First-principles data

Task: estimate the r2SCAN on r2SCAN+rVV10 geometries result for a surface Ta atom (bonded to 5 N, and to N and Si of the adsorbate; 0.4 Å below the adsorbate-free surface's top heavy atom) beside reacted SiH3(NiPr2) (split into C6H16NSi (on N and Ta) and H (on Ta)) on structurally distorted (100)-oriented cubic TaN with a bare surface (coverage 0.65 per nm²) (remark: the thin slab distorts; the surface is metastable, as it has a lower form; other products may be lower).
Answer: Q_Bader of Ta (ground state) 1.71 e and final-state partial charge on Ta from Bader analysis, including the charge of the core hole 1.18 e